Simulation summary

[r²SCAN] amorphous In-Ga oxide (In:Ga = 2:1), O atom (bonded to 4 In at 2.13 to 2.23 Å), defect-free, quenched sample 7 (remark: such values missed their lab check; a learned potential made the glass): ¹⁷O NMR quadrupolar coupling parameter C_Q = -2.47 MHz, asymmetry parameter η of the electric field gradient tensor = 0.57
[LAK on r2SCAN geometries] non-crystalline In-Zn oxide of metal composition In:Zn = 1:1, O atom (bonded to 2 In and 2 Zn; to 1 In and 2 Zn without the defect; 3.68 Å from the defect) at interstitial H (charge +1; as a hydroxyl; nearest metals Zn at 2.5 Å, In at 2.6 Å, In at 2.6 Å, In at 2.7 Å and In at 3.1 Å) (remark: such values missed their lab check; a learned potential made the glass; includes a lasting rearrangement of the glass): ¹⁷O NMR quadrupolar coupling parameter C_Q = -2.10 MHz
[r²SCAN] non-crystalline In-Ga oxide of metal composition In:Ga = 1:1, O atom (bonded to 3 Ga; 3.14 Å from the defect) at an O vacancy holding two H (charge 0; as two H on metals; the missing O was bonded to 2 In and 2 Ga; nearest metals Ga at 2.2 Å, Ga at 2.2 Å, In at 2.3 Å, In at 2.8 Å and In at 3.4 Å) (remark: such values missed their lab check; a learned potential made the glass): ¹⁷O NMR quadrupolar coupling parameter C_Q = 3.88 MHz, asymmetry parameter η of the electric field gradient tensor = 0.66
[r²SCAN] a-In–Ga–Zn–O with cation ratio In:Ga:Zn = 4:1:1, O atom (bonded to 5 In at 2.19 to 2.41 Å), defect-free, quenched sample 6 (remark: such values missed their lab check; a learned potential made the glass): ¹⁷O NMR quadrupolar coupling parameter C_Q = 2.33 MHz, asymmetry parameter η of the electric field gradient tensor = 0.34